Simulation summary

According to rev-vdW-DF2, the band of the rock of CH3 bonded to Si (mixed with the antisymmetric Si-C stretch of CH3 bonded to Si; the 2nd highest in wavenumber of 3 such; one mode per cell) at the reacting site after the step SiMe3Cl → SiMe3* + Cl* on clean Si(100)-p(2×2) with buckled dimers (lateral cell size 1.2 nm²) (remark: the product may have lower forms) has a harmonic wavenumber of 725 cm-1. According to PBEsol, the band of the O-H stretch of hydrogen-bonded OH bonded to Ru and Si (one mode per cell) at the reacting site before the step O-H* + O-Ru(EtCp)* → (O)2Ru* + EtCpH (earlier: Ru(EtCp)(dmpd) binds at O-H and loses dmpd as Hdmpd; dmpd = 2,4-dimethylpentadienyl) on amorphous SiO2 with 4.1 OH per nm² (1.5 nm² cell) (remark: such values missed their lab check in r2SCAN+rVV10; one small patch, and a learned potential made the glass) has a harmonic wavenumber of 3134 cm-1. At the rev-vdW-DF2 level, the band of the twist of CH2 bonded to two C (mixed with the wag of CH2 bonded to C and Ir; the higher in wavenumber of 2 such; one mode per cell) at the reacting site after the step Ru(EtCp)2 → C14H17Ru* + H* (Ru(EtCp)2 dissociates at a C-H bond of an ethyl's CH3) on bare Ir(111) (1.0 nm² cell) (remark: such values missed their lab check in r2SCAN+rVV10; the product may have lower forms) shows a harmonic wavenumber of 1178 cm-1. According to PBEsol, the band of the antisymmetric W-F stretch of F bonded to W (mixed with the W-O stretch of OH bonded to Ga and W; the lower in wavenumber of 2 such; one mode per cell) at the reacting site before the step O-WF5* + H2O → O-WF4(OH)* + HF (earlier: WF6 binds at O-H and loses F as HF) on amorphous InGaZnO$_{4}$ surface model (OH coverage = 6.9 nm⁻²) (lateral cell size 1.2 nm²) (remark: such values missed their lab check in r2SCAN+rVV10; one small patch, and a learned potential made the glass; less sure, as it couples to atoms that were held) has a harmonic wavenumber of 529 cm-1. According to rev-vdW-DF2, the band of the O-H stretch of OH bonded to Hf (one mode per cell) at the reacting site before the step O-H* + O-MoO2Cl* → (O)2MoO2* + HCl (earlier: MoO2Cl2 binds at O-H and loses Cl as HCl) on hydroxylated monoclinic HfO2(-111), with 2.3 terminal OH and 2.3 bridging OH per nm² (1.3 nm² cell) (remark: such values missed their lab check in r2SCAN+rVV10; other bonds also changed, which the equation doesn't show) has a harmonic wavenumber of 3687 cm-1. According to rev-vdW-DF2, the band of the C-C stretch of CH3 bonded to C (mixed with the N-C stretch of CH3 bonded to N; the 2nd highest in wavenumber of 3 such; 2 modes per cell) at the reacting site after the step Hf(NEtMe)4 → Hf(NEtMe)3* + NEtMe* on clean β-Si$_{3}$N$_{4}$(0001) surface (lateral cell size 1.5 nm²) (remark: such values missed their lab check in r2SCAN+rVV10; the product may have lower forms) has a harmonic wavenumber (intensity-weighted mean) of 975 cm-1. According to r2SCAN+rVV10, the band of the umbrella of CH3 bonded to O (one mode per cell) at the reacting site before the step OMe* + H* → MeOH (earlier: MeOH dissociates at a bond to H) on bare Mo(110) (1.1 nm² cell) (remark: such values missed their lab check in r2SCAN+rVV10) has a harmonic wavenumber of 1443 cm-1 and a harmonic wavenumber with D in place of H of 1084 cm-1. At the PBEsol level, the band of the rock of CH3 bonded to N (mixed with the antisymmetric N-C stretch of CH3 bonded to N; the 2nd highest in wavenumber of 3 such; 2 modes per cell) at the reacting site after the step SiMe3(NMe2) → SiMe3* + NMe2* on Ru(0001) with a (2×2) O adlayer at quarter-monolayer coverage in hcp hollows (lateral cell size 1.0 nm²) (remark: such values missed their lab check in r2SCAN+rVV10; the product may have lower forms) shows a harmonic wavenumber (intensity-weighted mean) of 1107 cm-1. According to r2SCAN, a pair made of a substitutional Be impurity at the Ga site and interstitial Be in Ga1 N1 (charge +1, Cs symmetry, local vibrational mode: the 9th highest of 10, in a phonon gap) (remark: its lab check passed, but had no case like this) has a harmonic wavenumber of 419 cm-1. At the RPBE level, N on S's site next to Ta on W's site in 2H-WS2 (space group P63/mmc) (2H polytype, at the measured lattice, charge -1, Cs symmetry, local vibrational mode: the 3rd highest of 4) shows a harmonic wavenumber of 558 cm-1. According to RPBE at r2SCAN's lattice, a pair made of a La monovacancy and interstitial H in hexagonal La$_{2}$O$_{3}$ (charge -2, C1 but nearly Cs symmetry, local vibrational mode: the 3rd highest of 3, a bend or wag of H across its bond to O) (remark: its lab check passed, but had no case like this; may lie within the host's longitudinal optical band) has a harmonic wavenumber of 555 cm-1. At the RPBE at r2SCAN's lattice level, a pair made of a Zn monovacancy and interstitial H in Te1 Zn1 (charge -1, C3v symmetry, local vibrational mode: the 2nd highest of 2, a bend or wag of H across its bond to Te, 2-fold degenerate) shows a harmonic wavenumber (64-site cell, one k-point) of 389 cm-1. At the PBEsol at r2SCAN's lattice level, a pair made of a substitutional La impurity at the Zr site and a substitutional N impurity at the O site in ordered Hf$_{0.5}$Zr$_{0.5}$O$_{2}$ (space group Pc) (polar orthorhombic phase, Hf and Zr in alternate (001) planes, charge +2, at a 3-fold site of O, C1 symmetry, local vibrational mode: the only one) (remark: its lab check passed, but had no case like this) shows a harmonic wavenumber of 935 cm-1. According to RPBE at r2SCAN's lattice, Si on Ge's site next to Y on Ge's site in α-quartz GeO2 (space group P3121) (charge -1, C1 symmetry, local vibrational mode: the highest of 7, mainly a stretch of O-Si) (remark: its lab check passed, but had no case like this; the structure may be metastable in r2SCAN) has a harmonic wavenumber of 1021 cm-1. According to rev-vdW-DF2, the band of the O-H stretch of weakly hydrogen-bonded OH bonded to Al (4 modes per cell) at the reacting site before the step O-H* + HfCl4 → O-HfCl3* + HCl on AlN(10$\bar{1}$0) passivated with one OH group on every outermost Al and one H atom on every outermost N (lateral cell size 0.9 nm²) has a harmonic wavenumber (intensity-weighted mean) of 3617 cm-1. At the PBEsol level, the band of the Hf-O stretch of O bonded to two Al and Hf (mixed with the Al-O stretch of O bonded to two Al and Hf; one mode per cell) at the reacting site after the step O-H* + HfBr4 → O-HfBr3* + HBr on hydroxylated α-Al$_{2}$O$_{3}$(0001) with a bridging OH density of 15.3 nm⁻² (lateral cell size 1.4 nm²) (remark: such values missed their lab check in r2SCAN+rVV10; the product may have lower forms) shows a harmonic wavenumber of 739 cm-1. At the rev-vdW-DF2 level, the band of the bend of CH bonded to two C and Ru (mixed with the C-C stretch of CH bonded to two C and Ru; the highest in wavenumber of 6 such; 2 modes per cell) at the reacting site after the step RuCp2 → Ru(C5H5)* + C5H5* on bare Rh(111) (1.0 nm² cell) (remark: such values missed their lab check in r2SCAN+rVV10; the product may have lower forms) shows a harmonic wavenumber (intensity-weighted mean) of 1400 cm-1. At the PBEsol at r2SCAN's lattice level, a pair made of an Al monovacancy and interstitial H in Al1 As1 (charge -2, C3v symmetry, local vibrational mode: the highest of 2, mainly a stretch of As-H) shows a harmonic wavenumber (64-site cell, one k-point) of 1997 cm-1. According to HSE06 at r2SCAN's lattice, a pair made of an O monovacancy and interstitial H in cubic Y$_{2}$O$_{3}$ (space group Ia$\bar{3}$) (charge +1, C1 symmetry, local vibrational mode: the highest of 3) (remark: the H fills the vacancy) has a harmonic wavenumber of 1082 cm-1. At the PBEsol at r2SCAN's lattice level, a pair made of a substitutional B impurity at the Mg site and an O monovacancy in Mg1 O1 (charge +1, Cs symmetry, local vibrational mode: the highest of 2, an asymmetric O-B-O stretch) (remark: its lab check passed, but had no case like this) shows a harmonic wavenumber of 1015 cm-1. At the r2SCAN level, a pair made of a substitutional C impurity at the As site and interstitial H in CuAu-type In$_{0.5}$Ga$_{0.5}$As (In and Ga in alternate (001) planes (the real alloy is mostly random), charge 0, Cs symmetry, local vibrational mode: the highest of 6, mainly a stretch of C-H) (remark: the structure may be metastable in r2SCAN) shows a harmonic wavenumber of 2855 cm-1, a harmonic wavenumber (64-site cell, one k-point) of 2882 cm-1, a harmonic wavenumber (D in place of the defect's H) of 2095 cm-1 and a harmonic wavenumber (¹³C in place of ¹²C at the defect's C) of 2847 cm-1. At the PBEsol at r2SCAN's lattice level, a pair made of a substitutional Mg impurity at the In site and a substitutional Si impurity at the In site in cubic In$_{2}$O$_{3}$ (charge 0, C1 symmetry, local vibrational mode: the 3rd highest of 6 found about its light atoms) (remark: its lab check passed, but had no case like this; the structure may be metastable in r2SCAN; further local modes may be missing) shows a harmonic wavenumber of 695 cm-1. According to r2SCAN, a pair made of a substitutional N impurity at the O site and a substitutional Zr impurity at the Sc site in cubic Sc$_{2}$O$_{3}$ (space group Ia$\bar{3}$) (charge -2, C1 symmetry, local vibrational mode: the only one) (remark: its lab check passed, but had no case like this; may lie within the host's longitudinal optical band) has a harmonic wavenumber of 723 cm-1, a harmonic wavenumber (¹⁵N in place of ¹⁴N at the defect's N) of 718 cm-1 and a harmonic wavenumber (¹⁸O in place of ¹⁶O at a nearby O) of 720 cm-1. At the r2SCAN+rVV10 level, the band of the Ge-O stretch of OH bonded to Ge (2 modes per cell) at the reacting site after the step O-H* + HfCl4 → O-HfCl3* + HCl on germanium (100)-(2×1) surface with one OH group and one hydrogen atom per dimer and the groups lined up on one side of the row (lateral cell size 1.3 nm²) (remark: the product may have lower forms) shows a harmonic wavenumber (intensity-weighted mean) of 669 cm-1 and a harmonic wavenumber with D in place of H of 653 cm-1.